{"formula": "surface decomposition of SiH2F* to SiH2* + F* on the Si termination of NbSi2(10-12)", "xc": "rev-vdW-DF2", "remark": "this method missed its lab check; the surface itself rearranges", "activation barrier from the adsorbed reactant [eV]": 0.29}
{"formula": "wurtzite AlN co-doped with Zn (4.17% of cation sites) and Sn (4.17% of cation sites)", "case": "stress-free, one quasi-random Al44Zn2Sn2N48 cell", "xc": "DFT-r2SCAN", "remark": "the same calculation in r2SCAN+rVV10 missed its lab check", "optical permittivity perpendicular to c": 4.35, "optical permittivity along c": 4.55}
{"formula": "amorphous In-Ga-Zn oxide (In:Ga:Zn = 1:3:2)", "case": "Zn atom (bonded to 4 O; 2.50 Å from the defect) at interstitial H (charge +1; as a hydroxyl; nearest metals Zn at 2.5 Å, In at 2.7 Å, Zn at 2.8 Å, Ga at 3.0 Å and Zn at 3.0 Å)", "xc": "LAK on r2SCAN geometries", "remark": "such values missed their lab check; a learned potential made the glass", "quadrupole coupling C_Q of ⁶⁷Zn [MHz]": -17.5}
{"formula": "gaseous CHF2", "case": "name: difluoromethyl radical", "xc": "ωB97M-V//ωB97X-D3(BJ)", "remark": "not checked against measurements", "vertical ionization energy [eV]": 9.94, "anion vertical detachment energy [eV]": 1.80}
{"formula": "Ru(0001)-(2×2) with 0.25 ML of O in hcp sites", "case": "N atom (bonded to 2 C, and to Ru of the surface) of intact adsorbed imidazole, coverage 0.99 per nm²", "xc": "PBEsol ΔSCF on r2SCAN+rVV10 geometries", "remark": "not checked against measurements", "core-level N 1s binding-energy shift (relative to N bonded to 2 C in gaseous imidazole, after adding the adsorbate-free surface's work function) [eV]": 0.42}
{"formula": "(OH + H)/Si(100)-(2×1) with one pair on every dimer and all pairs oriented alike along the row", "case": "band of the antisymmetric C-H stretch of CH3 bonded to N (the lower in wavenumber of 2 such; 4 modes per cell) at the reacting site after the step O-H* + Hf(NEtMe)4 → O-Hf(NEtMe)3* + HNEtMe, 1.2 nm² cell", "xc": "r2SCAN+rVV10", "remark": "the product may have lower forms", "harmonic wavenumber of the band's lowest mode [cm-1]": 2989, "harmonic wavenumber of the band's highest mode [cm-1]": 3002}
{"formula": "amorphous InGaZnO_x (In/Ga/Zn molar ratio 3/1/2)", "case": "O atom (neighbours Zn at 1.97 Å (which has 4 O), Zn at 2.02 Å (5 O), In at 2.13 Å (3 O), Ga at 2.13 Å (5 O); 3.03 Å from the defect) at an O vacancy (charge +1; the missing O was bonded to 1 In, 2 Ga and 1 Zn; nearest metals In at 1.8 Å, Ga at 2.1 Å, Zn at 2.1 Å, Ga at 2.2 Å and In at 3.8 Å)", "xc": "HSE06 on r2SCAN geometries", "remark": "a learned potential made the glass; it may ionize in a larger cell; this form is never the stable one in HSE06", "net s spin on the atom (in its PAW sphere) [electrons]": 0.006, "net p spin on the atom (in its PAW sphere) [electrons]": 0.054}
{"formula": "wurtzite GaN co-doped with Zn (8.33% of cation sites) and Si (8.33% of cation sites)", "case": "stress-free, one quasi-random Ga40Zn4Si4N48 cell", "xc": "DFT (LDA)", "remark": "not checked against measurements", "electromechanical coupling kt² [%]": 1.5}
{"formula": "the gas-phase dissociative electron attachment e⁻ + NiBr → Ni + Br⁻", "xc": "CCSD(T)//ωB97X-D3(BJ)", "remark": "not checked against measurements", "thermochemical threshold energy at 0 K [eV]": 0.12}
{"formula": "W(110) with 3.5 Cl per nm² on its terrace", "case": "etch step *WOCl + *Cl → WOCl2(g) (the W is an adatom, and takes Cl from the terrace), 1.13 nm² cell", "xc": "transition-state theory on rev-vdW-DF2//r2SCAN+rVV10", "remark": "not checked against measurements; the products lie above the transition state", "log10 of the rate constant of crossing the barrier in s⁻¹ (25 °C)": -4.8, "log10 of the rate constant of crossing the barrier in s⁻¹ (250 °C)": 3.0, "log10 of the rate constant of crossing the barrier in s⁻¹ (600 °C)": 7.2}
{"formula": "amorphous WO3 with 4.1 OH per nm² (a model of tungsten's native oxide)", "case": "trimethoxy(propyl)silane adsorbed, 1.46 nm² cell", "xc": "optB88-vdW//r2SCAN+rVV10", "remark": "not checked against measurements; one patch of a glass that a learned potential made", "molecular adsorption energy (negative if bound) [eV]": -1.41}
{"formula": "low-density amorphous InGaZnO4 (5.24 g/cm³)", "case": "O atom (bonded to 1 In and 2 Ga; 3.68 Å from the defect) at interstitial H (charge -1; as H on metal; nearest metals Ga at 1.6 Å, Ga at 1.8 Å, Ga at 2.6 Å, Zn at 2.7 Å and Zn at 3.4 Å)", "xc": "DFT-r2SCAN", "remark": "such values missed their lab check; a learned potential made the glass; usually not the lowest form at this charge", "quadrupole coupling C_Q of ¹⁷O [MHz]": 3.19, "field-gradient asymmetry η": 0.22}
{"formula": "amorphous Ga-Zn oxide (Ga:Zn = 1:2)", "case": "Ga atom (neighbours O at 1.85, 1.86 and 1.90 Å; nearest metal Zn at 2.85 Å; 3.9 Å from the defect) with the most spin in its sphere at an O vacancy holding one H (charge 0; as H on metal; the missing O was bonded to 4 Zn; nearest metals Zn at 1.7 Å, Zn at 2.0 Å, Zn at 2.3 Å, Zn at 2.7 Å and Zn at 3.2 Å)", "xc": "LAK on r2SCAN geometries", "remark": "a learned potential made the glass; it may ionize in a larger cell; this form is never the stable one in HSE06", "net s spin on the atom (in its PAW sphere) [electrons]": 0.146, "net p spin on the atom (in its PAW sphere) [electrons]": 0.119, "net d spin on the atom (in its PAW sphere) [electrons]": -0.001}
{"formula": "dissociation of adsorbed SiCl3OH into adsorbed SiCl3 and OH on Si-terminated hexagonal MoSi2(10-11)", "xc": "harmonic transition-state theory on optB88-vdW//rev-vdW-DF2", "remark": "the same calculation in rev-vdW-DF2 missed its lab check on barriers", "log10 of the forward rate constant in s⁻¹ (200 °C)": 4.0, "log10 of the forward rate constant in s⁻¹ (300 °C)": 5.3, "log10 of the forward rate constant in s⁻¹ (400 °C)": 6.2, "log10 of the backward rate constant in s⁻¹ (300 °C, per site at unit coverages)": 2.9, "log10 of the reaction probability per collision from the gas (300 °C)": -6.1}
{"formula": "wurtzite GaN with hafnium substituted on 12.5% of cation sites and a compensating cation-vacancy concentration of 4.17% of cation sites", "case": "stress-free, one quasi-random Ga40Hf6N48 cell", "xc": "r2SCAN+rVV10", "mean Born effective charge of Ga (perpendicular to c) [e]": 2.68, "mean Born effective charge of Ga (along c) [e]": 2.80, "mean Born effective charge of Hf (perpendicular to c) [e]": 3.57, "mean Born effective charge of Hf (along c) [e]": 4.24, "mean Born effective charge of N (perpendicular to c) [e]": -2.68, "mean Born effective charge of N (along c) [e]": -2.87}
{"formula": "single gas-phase pair of neutral Br and Y atoms", "case": "lowest electronic state found, relative to the separate atoms", "xc": "scalar-relativistic ωB97M-V", "remark": "not checked against measurements", "interaction energy (0.3 Å apart) [eV]": 8666.7, "interaction energy (0.35 Å apart) [eV]": 5840.9, "interaction energy (0.4 Å apart) [eV]": 4045.1, "interaction energy (0.45 Å apart) [eV]": 2920.9, "interaction energy (0.5 Å apart) [eV]": 2171.7, "interaction energy (0.6 Å apart) [eV]": 1160.2}